Simulation summary

α-cristobalite SiO2(101) with 4.9 single silanols per nm², band of the Si-O stretch of O bonded to Hf and Si (mixed with the Hf-O stretch of O bonded to Hf and Si; one mode per cell) at the reacting site before the step Hf-O-H* + GaMe3 → Hf-O-GaMe2* + CH4 (earlier: HfCl4 binds at O-H and loses Cl as HCl, then H2O replaces the grafted group's Cl with OH, releasing HCl (three times)), 1.6 nm² cell
functional: rev-vdW-DF2
mean length of the stretching bonds: 1.621 Å